First-principles data

Q: What does PBE give for D03 FeCo₃?
A: The atomic volume is 11.2 Å³ per atom.

Task: estimate the PET-OMat-S (machine-learned potential) result for the (112̄0) surface plane of SrCdSnH₂ in P3m1 (7.1 Å slab).
Answer: surface energy 0.40 J/m²